Simulation summary

1. Pd atom inserted into amorphous TiB₂, geometry-optimized from the largest cavities, site average: RPBE on r2SCAN geometries (remark: the same calculation in r2SCAN missed its lab check; a learned potential made the glass; the glass settled further at some sites; single hops understate the barrier to diffusion) barrier of the easiest single hop 1.60 eV